Simulation summary

crystal & space group & case & functional & remark & highest optical phonon frequency at Γ [cm⁻¹] \\
\hline
Ag1 Cu1 In1 & I4mm, #107 & under biaxial strain of -4.5% in the (100) plane & PET-MAD-S 1.6 (machine-learned potential) & without LO-TO splitting & 172 \\
RaB2H6 & R3m & - & DFT-r2SCAN & without LO-TO splitting & 2318 \\
MnNi4 & Immm & - & DFT-PBEsol & without LO-TO splitting & 278 \\
KAlC2O6 & R-3 & - & DFT-PBEsol & without LO-TO splitting & 1441 \\
Al4 As3 Ga1 P2 & Imm2, #44 & - & GFN1-xTB (tight binding) & without LO-TO splitting & 411 \\
SbNS2F6 & C2/m & at 3 GPa & PBEsol+D3(BJ) & without LO-TO splitting & 1542 \\
Al5 P3 Sb2 & R3m, #160 & (10-10) plane strained biaxially by -4.5%, remaining dimensions unchanged & DFT-r2SCAN & without LO-TO splitting & 489 \\
LiO2 (lithium superoxide) & P21/c, #14 & - & DFT-r2SCAN & without LO-TO splitting & 1246 \\